{"compound": "AgAlGa4", "space_group": "C2/c, No. 15", "method": "r²SCAN", "Drude plasma frequency [eV]": 7.19, "rms band velocity at the Fermi level [×10⁵ m/s]": 10.0, "interconnect figure of merit ρλ [×10⁻¹⁶ Ω m²]": 10.3, "min. plasma freq. [eV]": 6.40, "largest intraband plasma frequency [eV]": 7.72, "ρλ along the most favorable axis [×10⁻¹⁶ Ω m²]": 9.22}
{"compound": "PtAu14In", "space_group": "Amm2", "method": "r²SCAN", "Drude plasma frequency [eV]": 5.81, "rms band velocity at the Fermi level [×10⁵ m/s]": 8.99, "interconnect figure of merit ρλ [×10⁻¹⁶ Ω m²]": 14.4, "min. plasma freq. [eV]": 5.46, "largest intraband plasma frequency [eV]": 6.30, "ρλ along the most favorable axis [×10⁻¹⁶ Ω m²]": 12.9}
{"compound": "Cu2GeSeTe2", "space_group": "Cmc21, No. 36", "method": "r2SCAN+rVV10", "Drude plasma frequency [eV]": 0.35, "rms band velocity at the Fermi level [×10⁵ m/s]": 1.66, "interconnect figure of merit ρλ [×10⁻¹⁶ Ω m²]": 744, "min. plasma freq. [eV]": 0.32, "largest intraband plasma frequency [eV]": 0.37, "ρλ along the most favorable axis [×10⁻¹⁶ Ω m²]": 627}
{"compound": "Rh2Ti", "space_group": "Pnma, No. 62", "method": "r²SCAN", "Drude plasma frequency [eV]": 2.21, "rms band velocity at the Fermi level [×10⁵ m/s]": 2.34, "interconnect figure of merit ρλ [×10⁻¹⁶ Ω m²]": 26.7, "min. plasma freq. [eV]": 2.00, "largest intraband plasma frequency [eV]": 2.37, "ρλ along the most favorable axis [×10⁻¹⁶ Ω m²]": 23.3}
{"compound": "Al5Ba5Si", "space_group": "P-6m2, No. 187", "method": "r²SCAN", "Drude plasma frequency [eV]": 2.17, "rms band velocity at the Fermi level [×10⁵ m/s]": 4.63, "interconnect figure of merit ρλ [×10⁻¹⁶ Ω m²]": 53.2, "min. plasma freq. [eV]": 1.89, "largest intraband plasma frequency [eV]": 2.30, "ρλ along the most favorable axis [×10⁻¹⁶ Ω m²]": 49.2}
{"compound": "BiInSn4", "space_group": "C2/m, No. 12", "method": "r²SCAN", "Drude plasma frequency [eV]": 5.69, "rms band velocity at the Fermi level [×10⁵ m/s]": 8.30, "interconnect figure of merit ρλ [×10⁻¹⁶ Ω m²]": 13.6, "min. plasma freq. [eV]": 5.47, "largest intraband plasma frequency [eV]": 6.09, "ρλ along the most favorable axis [×10⁻¹⁶ Ω m²]": 11.8}
{"compound": "AgAl6La2Si4", "space_group": "R-3m, No. 166", "method": "r²SCAN", "Drude plasma frequency [eV]": 3.77, "rms band velocity at the Fermi level [×10⁵ m/s]": 6.60, "interconnect figure of merit ρλ [×10⁻¹⁶ Ω m²]": 23.7, "min. plasma freq. [eV]": 1.63, "largest intraband plasma frequency [eV]": 4.48, "ρλ along the most favorable axis [×10⁻¹⁶ Ω m²]": 17.0}
{"compound": "Cu2NiPt", "space_group": "C2/m, No. 12", "method": "r²SCAN", "Drude plasma frequency [eV]": 4.99, "rms band velocity at the Fermi level [×10⁵ m/s]": 5.19, "interconnect figure of merit ρλ [×10⁻¹⁶ Ω m²]": 11.0, "min. plasma freq. [eV]": 4.41, "largest intraband plasma frequency [eV]": 5.72, "ρλ along the most favorable axis [×10⁻¹⁶ Ω m²]": 8.77}